Calculated properties

Compound; Symmetry; System; Method; Remark; Result
adsorbed CH3CHC on Si/Ti-terminated Ti5Si3(0001); -; -; rev-vdW-DF2; "this method missed its lab check; the program warned about an electronic state"; formation energy w.r.t. CH4(g) + H2(g) 1.66 eV
Ta(CH3OH)(CH3O)3(NH) adsorbed on the N-terminated (10-11) surface of ε-TaN; -; -; RPBE//rev-vdW-DF2; the same calculation in rev-vdW-DF2 missed its lab check; E_form (ref. Ta(s), CH4(g), H2O(g), NH3(g), H2(g)) 0.72 eV
CH3CHCHC surface species on C54-TiSi2(131) with Si and Ti in the outermost layer (axis lengths a < b < c); -; -; rev-vdW-DF2; this method missed its lab check; formation energy w.r.t. CH4(g) + H2(g) 2.88 eV
an N vacancy near the interface of pseudomorphic Al0.5Ga0.5N on GaN(0001); -; 4.1 Å into the Al0.5Ga0.5N from interface 2, the N face, (000-1), of GaN against Al0.5Ga0.5N, at a site bonded to 2 Al + 2 Ga, Fermi level at the VBM of GaN, against N2 molecules; HISS; "one site in one model; not checked against measurements"; "formation energy, charge state +3 0.38 eV; formation energy, charge state +2 1.19 eV; formation energy, charge state +1 1.95 eV; formation energy, charge state 0 5.54 eV; formation energy, charge state -1 9.43 eV"
adsorbed NH2NH on the rhodium (111) surface already bearing 1.9 methylcyclopentadienyl groups per square nanometer; -; supercell area of 1.57 nm²; rev-vdW-DF2; this method missed its lab check on clean surfaces; formation energy w.r.t. NH3(g) + H2(g) 0.83 eV
a Mo vacancy near the interface of amorphous SiO2 on monolayer MoS2; -; 3.1 Å into the monolayer MoS2 from interface 1, at a site bonded to 6 S, Fermi level at the VBM of monolayer MoS2, against bcc Mo; r²SCAN+rVV10; "one site in one model; includes a wider rearrangement of the stack; the carrier is trapped on other atoms nearby; a broken-symmetry spin state; not checked against measurements"; "formation energy, charge state -1 8.18 eV; formation energy, charge state -2 9.43 eV"
O vacancy near the interface between monoclinic ZrO2(001) and amorphous SiO2, ZrO2 on top; -; 1.9 Å into the amorphous SiO2 from interface 2, at a site bonded to 2 Si, Fermi level at the VBM of monoclinic ZrO2, against O2 molecules; HSE06; "one site in one model; not checked against measurements"; "formation energy, charge state +1 4.09 eV; formation energy, charge state 0 5.25 eV"
CHCHCC adsorbed on the (10-11) facet of Ni2Al3 with Al as the terminating layer; -; -; RPBE//rev-vdW-DF2; the same calculation in rev-vdW-DF2 missed its lab check; formation energy w.r.t. CH4(g) + H2(g) 5.84 eV
near-interface Hf_Ga in an a-HfO2/a-InGa3Zn2O8 stack; -; 1.4 Å into the amorphous InGa3Zn2O8 from interface 1, at a site bonded to 5 O, Fermi level at the VBM of amorphous InGa3Zn2O8, against hcp Hf and α-Ga; HSE06; "one site in one model; includes a wider rearrangement of the stack; not converged with the cell's size; a hybrid's energy for a metal is a doubtful reference; not checked against measurements"; formation energy, charge state +1 -8.42 eV
fluorine-on-oxygen substitutional defect in InGaZnO4 (amorphous, 270 K/ps cooling); -; mean over sites, EF = E_CBM, vs. ½F2 and ½O2; HISS; "a learned potential made the glass; not checked against measurements"; formation energy of the defect in the +1 charge state -0.43 eV
BH2 adsorbed on Mo(321) precovered with 3.6 N(CH3)2 per nm²; -; 1.11 nm² cell; r²SCAN+rVV10//rev-vdW-DF2; "the same calculation in rev-vdW-DF2 missed its lab check on clean surfaces; the layer rearranges into a higher form than its reference, and a lower one may exist"; "formation energy w.r.t. BH3(g) + H2(g) -2.64 eV; adsorption energy penalty vs. the clean surface (positive = weaker binding) 0.32 eV"
Pt(CO) adsorbed on Si-terminated PtSi(011) (axes b < a < c) precovered with 12.7 Pt per nm²; -; 1.58 nm² cell; r²SCAN+rVV10//rev-vdW-DF2; "the same calculation in rev-vdW-DF2 missed its lab check on clean surfaces; the surface itself rearranges; the layer rearranges into a lower form than its reference; the layer is metastable"; "reaction energy to form it from solid platinum and gaseous CH4, H2O and H2 1.24 eV; adsorption energy penalty vs. the clean surface (positive = weaker binding) -0.05 eV"
RuAl; Pm-3m; neutral missing ruthenium atom; PBEsol on r²SCAN geometries; not checked against measurements; E_f (bulk Ru reference) 1.76 eV
Al(CH3)2(ads) on (Al,Sc)-terminated Al3Sc(111) with Br preadsorbed at 8.6 nm⁻²; -; supercell area of 1.16 nm²; optB88-vdW//rev-vdW-DF2; "the same calculation in rev-vdW-DF2 missed its lab check on clean surfaces; the layer rearranges into a higher form than its reference, and a lower one may exist; an adsorbed state may be short-lived"; formation energy, ΔE_form, using solid Al, CH4 gas and H2 gas as references 0.32 eV
O vacancy near the a-Al2O3/ZnO(11-20) interface; -; in a-Al2O3, 5.3 Å from interface 2, site bonded to 3 Al, EF at the ZnO VBM, referenced to molecular O2; HISS; "one site in one model; a nearby site is lower; a lower state of another sort isn't counted; not converged with the cell's size; a lower structure may be missing; not checked against measurements"; formation energy, charge state +2 -1.52 eV
O interstitial near the amorphous La2O3/amorphous SiO2 interface; -; 3.3 Å inside amorphous La2O3 from interface 1, 3×La + 1×O bonding in charge state 0, 4×La in charge state -2, Fermi level at VBM(a-La2O3), μ referenced to gas-phase O2; HSE06; "one site in one model; the defect moves or rebonds away from this site; not checked against measurements"; formation energy, charge state -1 1.92 eV
an O vacancy holding one H in amorphous In-Nb oxide (In:Nb = 5:1); -; mean over sites, Fermi level at the conduction band minimum, against ½O2 and ½H2; HISS; "a learned potential made the glass; not checked against measurements; single trapped electrons weren't searched, and may be lower in hybrids; some of its traps are shallow in r2SCAN, and may ionise in a larger cell"; formation energy of the defect in the -1 charge state 4.59 eV
AlH(CH3) adsorbed on Al-terminated γ-TiAl(110) precovered with 3.7 CH3CH(CH3)O per nm²; -; 1.37 nm² cell; optB88-vdW//rev-vdW-DF2; "the same calculation in rev-vdW-DF2 missed its lab check on clean surfaces; the layer rearranges into a higher form than its reference, and a lower one may exist; the search may have missed a lower arrangement of the layer"; "formation energy referenced to solid aluminum and CH4 gas -0.91 eV; adsorption energy penalty vs. the clean surface (positive = weaker binding) -0.51 eV"
near-interface H interstitial in Si4O5N2/Si(001); -; 0.0 Å deep into amorphous Si4O5N2 (interface 1), Q = +1 bonded to 1 Si, Q = -1 bonded to 1 Si, Fermi level at the Si valence band maximum, with respect to H2 molecules; HSE06; "one site in one model; includes a wider rearrangement of the stack; its rebonding leaves an atom further out short of a bond; not checked against measurements"; formation energy, charge state 0 0.27 eV
dmap adsorbed on Al-terminated θ-CuAl2(001) precovered with 10.9 O per nm²; -; 1.83 nm² cell, dmap: 1-dimethylamino-2-propoxide; r²SCAN+rVV10//rev-vdW-DF2; "the same calculation in rev-vdW-DF2 missed its lab check on clean surfaces; the surface itself rearranges; the layer has a lower arrangement that the search missed"; formation energy w.r.t. CH4(g) + H2O(g) + NH3(g) + H2(g) 1.94 eV
H_i near the SiO2/Si0.75Ge0.25(110) interface, Si0.75Ge0.25 coherently strained to Si; -; 2.2 Å into the Si0.75Ge0.25 from interface 1, bonded to 2 Si at charge +1, bonded to 1 Si at charge -1, Fermi level at the VBM of Si0.75Ge0.25, against H2 molecules; HISS; "one site in one model; not checked against measurements"; "formation energy, charge state +1 0.59 eV; formation energy, charge state 0 1.11 eV; formation energy, charge state -1 2.09 eV"
interstitial H near the interface of GeO2 on Ge(110); -; 1.8 Å into the amorphous GeO2 from interface 2, bonded to 1 O at charge +1, bonded to 1 O at charge -1, Fermi level at the VBM of Ge, against H2 molecules; HISS; "one site in one model; the H stays a proton, with its electrons on the stack's own atoms; not checked against measurements"; "formation energy, charge state 0 0.80 eV; formation energy, charge state -1 1.57 eV"
H interstitial near the interfaces of a Hf0.5Zr0.5O2/SiO2/Si(001) gate stack; -; 2.1 Å into the amorphous SiO2 from interface 2, the first interface of SiO2 with Hf0.5Zr0.5O2, bonded to 1 O at charge +1, bonded to 1 Hf at charge -1, Fermi level at the VBM of Si, against H2 molecules; r2SCAN; "one site in one model; not checked against measurements"; formation energy, charge state -1 0.39 eV
Au on Si's site near the interface of pseudomorphic Si0.75Ge0.25 on Si(001); -; 2.0 Å into the Si from interface 1, at a site bonded to 4 Si, Fermi level at the VBM of Si0.75Ge0.25, against fcc Au and Si; r2SCAN; "one site in one model; not checked against measurements"; "formation energy, charge state +2 2.03 eV; formation energy, charge state +1 1.70 eV; formation energy, charge state 0 1.65 eV; formation energy, charge state -1 1.87 eV; formation energy, charge state -2 2.54 eV"
oxygen vacancy close to the interface between amorphous SiO2 and (-201) β-Ga2O3; -; 5.7 Å into the amorphous SiO2 from interface 1, at a site bonded to 2 Si, Fermi level at the VBM of β-Ga2O3, against O2 molecules; r2SCAN; "one site in one model; not checked against measurements"; "formation energy, charge state +1 5.50 eV; formation energy, charge state 0 5.63 eV"
near-interface N_O in an a-Al2O3/a-In3GaZn2O8 stack; -; 0.1 Å into the amorphous In3GaZn2O8 from interface 1, at a site bonded to 1 Al + 1 Ga + 1 In, Fermi level at the VBM of amorphous In3GaZn2O8, against N2 molecules and O2 molecules; HISS; "one site in one model; includes a wider rearrangement of the stack; not converged with the cell's size; an unsure charge correction; its depth differs with its charge; not checked against measurements"; formation energy, charge state +4 -5.71 eV
Hf(CH3O)(MeCp)(CH3) adsorbed on Si-terminated HfSi(210) (axes b < c < a); -; -; optB88-vdW//rev-vdW-DF2; the same calculation in rev-vdW-DF2 missed its lab check; reaction energy to form it from solid hafnium and gaseous CH4, H2O and H2 3.15 eV
NH2NH adsorbed on the (10-15) surface of Ru precovered with 1.2 chd per nm²; -; 1.69 nm² cell, chd: 1,3-cyclohexadiene; rev-vdW-DF2; this method missed its lab check on clean surfaces; formation energy w.r.t. NH3(g) + H2(g) 0.11 eV
O vacancy in the interfacial region between Al2O3 and the As-terminated In0.5Ga0.5As(001) substrate; -; 3.0 Å into the amorphous Al2O3 from interface 2, the lower As-terminated (001) face of In0.5Ga0.5As against Al2O3, at a site bonded to 3 Al, Fermi level at the VBM of In0.5Ga0.5As, against O2 molecules; HISS; "one site in one model; includes a wider rearrangement of the stack; not checked against measurements"; formation energy, charge state 0 6.73 eV
O vacancy in the interfacial region between HfO2 and the In-terminated InP(001) substrate; -; 2.1 Å into the amorphous HfO2 from interface 1, the upper cation-terminated (001) face of InP against HfO2, at a site bonded to 3 Hf, Fermi level at the VBM of InP, against O2 molecules; r2SCAN; "one site in one model; includes a wider rearrangement of the stack; not converged with the cell's size; a lower structure may be missing; not checked against measurements"; formation energy, charge state +2 0.19 eV
cyclo[CCHCHCHCH] adsorbed on Al/Ir-terminated IrAl(110) precovered with 4.9 AlCl per nm²; -; supercell area of 1.02 nm²; optB88-vdW//rev-vdW-DF2; "the same calculation in rev-vdW-DF2 missed its lab check on clean surfaces; the layer rearranges into a higher form than its reference, and a lower one may exist"; "formation energy w.r.t. CH4(g) + H2(g) 6.24 eV; adsorption energy penalty vs. the clean surface (positive = weaker binding) 0.47 eV"
interstitial H near the interface of Al2O3 on As-terminated GaAs(001); -; 2.4 Å into the GaAs from interface 2, the lower As-terminated (001) face of GaAs against Al2O3, bonded to 1 As at charge +1, bonded to 1 Ga at charge -1, Fermi level at the VBM of GaAs, against H2 molecules; r2SCAN; "one site in one model; its depth differs with its charge; not checked against measurements"; "formation energy, charge state +1 0.00 eV; formation energy, charge state -1 1.68 eV"